Computed values

Task: estimate the r2SCAN + Landauer transport result for Ti-decorated Σ3 (112)[1$\bar{1}$0] coherent twin boundary of bcc W (substitutional at W site, 8.13 solute atoms/nm²) (remark: this method missed its lab check on pure metals' clean boundaries; the solute hardly binds there; the solute's site lies off the boundary plane; the solute changed the boundary's structure; the functionals differ widely on the added resistance; may not be converged).
Answer: change in specific resistance relative to the clean grain boundary 0.159 fΩ m², resistance-area product 1.15 fΩ m², average reflection probability R 49.1 % and area-normalized Landauer conductance 0.4259 ×10¹⁵ S/m²

Q: What does PBEsol + Landauer transport give for the P-decorated Σ9 (114)[1$\bar{1}$0] symmetric tilt grain boundary in fcc Cu (substitutional at Cu site, 0.92 solute atoms/nm²) (remark: the same calculation in r2SCAN missed its lab check on pure metals' clean boundaries; a lower structure may exist; may not be converged)?
A: The change in specific resistance relative to the clean grain boundary is 0.076 fΩ m², the resistance-area product is 0.193 fΩ m², the average reflection probability R is 18.0 % and the area-normalized Landauer conductance is 0.9309 ×10¹⁵ S/m².